First-principles data

compound & symmetry & case & functional & remark & result \\
\hline
tetragonal BiSb$_3$Zn$_2$ & P4$_1$ & temperature: 300 & Boltzmann equation in r²SCAN+rVV10 & - & BTE-calculated mean phonon thermal conductivity κ$_{ph}$ at 300 K using the r²SCAN functional 4.28 W/m·K; lattice thermal conductivity along the least conductive direction at 300 K (BTE, r2SCAN) 3.56 W/m·K; anisotropy factor κ$_{lat}$(max)/κ$_{lat}$(min) at T = 300 K from the BTE with the r2SCAN meta-GGA 1.30; ⟨Γ/ω⟩ (phonon BTE, r2SCAN, 300 K) 1.18 %; relative coherence contribution to the lattice thermal conductivity at 300 K (BTE, r2SCAN) 1.59 % \\
monoclinic Cl$_2$NiO$_6$ & P2$_1$/c & - & r²SCAN+U & - & V/N 13.9 A^3/atom \\
monoclinic B$_3$Ni$_{12}$P(111) surface & Pm & non-spin-polarized & DFT-PBEsol & - & surface formation energy 2.49 J/m2 \\
cubic IrSr$_2$(111) surface & Fm$\bar{3}$m & - & DFT (r2SCAN) & - & E$_{vac}$ − E$_F$ 2.38 eV \\
RhIrP2Te2 & P21 & temperature: 300, mass of: Rh, mass: 192.2 & Boltzmann equation in PET-MAD, on a structure that the potential relaxed and DFT didn't, with Rh's mass set to 192.2 & - & orientationally averaged κ$_{ph}$ at T = 300 K from the BTE with a machine-learned force field and an artificial mass for one element 28.28 W/m·K; maximum directional κ$_{lat}$ at T = 300 K from the phonon BTE with an ML potential and an artificial mass for one element 30.71 W/m·K; Boltzmann-transport lattice thermal conductivity κ$_l$ along the poorest-conducting direction at 300 K from a machine-learned force field after mass substitution on one element 25.34 W/m·K; ratio of κ$_{ph}$ along the most conductive direction to that along the least conductive at 300 K with one element assigned a different mass (Boltzmann transport, ML force field) 1.21; average isotopically pure lattice thermal conductivity at 300 K (BTE, machine-learning potential, atomic mass of one element changed) 29.99 W/m·K; average fractional linewidth Γ/ω at T = 300 K from the ML-potential phonon BTE with a fictitious mass for one atomic species 0.21 % \\
orthorhombic AgCdRbTe$_2$(011) surface & Pnma & - & r²SCAN+rVV10 & - & surface formation energy 0.39 J/m2 \\
tetragonal S$_2$Si & I4$_1$/acd & - & r²SCAN+rVV10 & - & net spin moment 0.00 μ_B/atom \\
tetragonal Pd$_5$SnTe$_2$ & I4/mmm & - & r²SCAN+rVV10 & - & V/N 19.8 A^3/atom \\
orthorhombic F$_6$MgMnNa$_2$ & Pna2$_1$ & - & r²SCAN+U & - & ΔH$_f$ -3.25 eV per atom \\
monoclinic Ho$_2$O$_6$S(310) surface & C2/c & - & DFT (r2SCAN) & - & surface formation energy 0.76 J/m2 \\
orthorhombic CaKNaS$_4$Si & I2$_1$2$_1$2$_1$ & - & hybrid DFT (HSE06) & - & net spin moment 0.00 μ_B/atom \\
triclinic Al$_2$F$_{24}$Ge$_4$Hg$_9$ & P$\bar{1}$ & - & r²SCAN+D4 & - & net spin moment 0.00 μ_B/atom \\
orthorhombic GeMn$_2$N$_3$ & Cmc2$_1$ & - & DFT (r2SCAN) & - & V/N 11.7 A^3/atom \\
HgBeTe2 & I-42d & carriers: holes & PBEsol, with HSE06's band energies & - & percentage of hole resistivity due to acoustic phonon scattering (rounded to the nearest 5%) 10 %; HSE06 valence-band density-of-states mass 0.58 m₀ \\
ZnAl6Si2 & C2/m & (010) surface & r²SCAN+rVV10 & - & surface formation energy 1.03 J/m2 \\
orthorhombic Cs$_3$CuSn$_4$ & Pmmn & - & hybrid DFT (HSE06) & - & net spin moment 0.00 μ_B/atom \\
orthorhombic Al$_3$GaN$_4$ & Pmn2$_1$ & wavelength: 193, thickness: 2000, diameter: 80, bias: 5, gap: HSE06, bands: semilocal & AMSET (on r²SCAN's bands) & - & electron drift mobility in the photodiode 792.2 cm²/Vs; photodiode hole mobility μ$_h$ 55.2 cm²/Vs \\
tetragonal F$_2$Gd$_2$O$_4$TeY$_2$ & I4/mmm & - & hybrid DFT (HSE06) & - & theoretical bandgap energy 2.03 eV \\
monoclinic CIY & P2$_1$/c & - & r²SCAN+D4 & - & shear modulus 14 GPa; elastic modulus 35 GPa \\
triclinic O$_9$Rb$_4$Re$_2$ & P1 & - & r²SCAN0 & - & theoretical min. direct gap 5.06 eV; density ρ 4.74 g/cm³; signed distance to the hull of all other phases (positive above) 28 meV atom⁻¹ \\
rhombohedral B$_4$CTi$_2$Zr & R$\bar{3}$m & - & DFT (r2SCAN) & - & V/N 9.6 A^3/atom \\
tetragonal F$_{26}$H$_{16}$K$_{14}$Mg$_{13}$Zn & P$\bar{4}$2m & - & DFT (r2SCAN) & - & ΔH$_f$ -2.32 eV per atom \\
tetragonal Cu$_3$BSe$_4$ & I-42m & - & phonons alone in r²SCAN, at 300 K & - & r2SCAN electron mean free path at 300 K, including any spin-orbit correction 7.6 nm; resistivity due to phonon scattering at 300 K, calculated with the r2SCAN functional and any correction for spin-orbit interaction 32.47 μΩ cm \\
tetragonal AlLiO$_{20}$Pd$_4$Zn$_{14}$ & P$\bar{4}$2m & - & DD-r²SCANH with spin-orbit coupling & - & theoretical bandgap energy 2.56 eV \\
orthorhombic KP$_2$PdRb(110) surface & Cmcm & - & r²SCAN+rVV10 & - & ionization potential (IP) 1.85 eV \\
cubic O$_4$Tl$_3$V(321) surface & I$\bar{4}$3m & - & DFT (r2SCAN) & perhaps lowered by a distortion & surface formation energy 0.17 J/m2 \\
cubic Cl$_6$In$_2$Si & Fm$\bar{3}$m & - & r²SCAN+rVV10 & - & ΔH$_f$ -1.21 eV per atom \\
monoclinic Pt$_3$Te$_{26}$ & C2/m & - & r²SCAN+rVV10 & - & net spin moment 0.00 μ_B/atom \\
monoclinic Al$_2$Ga$_2$Hf$_3$O$_{16}$Sn$_2$ & C2/m & - & hybrid DFT (HSE06) & - & theoretical min. direct gap 4.79 eV; bandgap calculated with spin–orbit coupling (SOC) 4.79 eV \\
hexagonal C$_2$CrMo & P$\bar{6}$m2 & - & DFT (r2SCAN) & - & shear modulus 245 GPa; elastic modulus 598 GPa \\
triclinic La$_4$O$_7$Se$_3$ & P$\bar{1}$ & temperature: 300 & Boltzmann equation in PET-MAD, on a structure that the potential relaxed and DFT didn't & - & mean lattice thermal conductivity κ$_L$ at 300 K (BTE, machine learning potential) 1.27 W/m·K; largest principal value of the lattice thermal conductivity tensor at 300 K (machine learning interatomic potential, phonon BTE) 1.73 W/m·K; min. principal κ$_L$ (300 K, BTE, MLIP) 0.59 W/m·K; lattice thermal conductivity anisotropy ratio κ$_{max}$/κ$_{min}$ at 300 K (BTE, machine-learned potential) 2.91; orientation-averaged phonon thermal conductivity at 300 K excluding phonon-isotope scattering (BTE with MLIP force constants) 1.28 W/m·K; mean ratio of phonon linewidth to phonon frequency at 300 K from the Boltzmann equation with MLIP force constants 4.02 % \\
orthorhombic Al$_2$B$_2$Fe$_3$ & Cmmm & - & DFT (r2SCAN) & - & density ρ 5.77 g/cm³; signed distance to the hull of all other phases (positive above) 29 meV atom⁻¹; cohesive energy E$_c$ 5.06 eV per atom; total density of states (TDOS) at E$_F$ 0.34 per eV per atom \\